Simulation summary

Co₄GeSi₃ [P2₁], at 7.5 gigapascals
functional: DFT-LDA
electronic density of states near the Fermi level (within about 0.4 eV): 0.370 states/eV per atom

Ba₄ScSbTa₂O₁₂ [P4/mmm], -1% strain applied along the [110] axis
functional: DFT (PBEsol)
electronic density of states near the Fermi level (within about 0.4 eV): 0.134 states/eV per atom
strain energy E_s: 1.260 meV per atom
uniaxial stress (tension positive): -2.845 GPa

spinel Mg₂VO₄, spin polarisation off
functional: DFT-LDA
remark: doubtful: the average over energy may be far from the value at the Fermi level itself, and can even change the other way
electronic density of states near the Fermi level (within about 0.4 eV): 0.716 states/eV per atom

Cu4SnSiO8 [P2/m], -1.5% biaxial strain in the (001) plane
functional: r2SCAN meta-GGA
remark: doubtful: the average over energy may be far from the value at the Fermi level itself, and can even change the other way
electronic density of states near the Fermi level (within about 0.4 eV): 0.497 states/eV per atom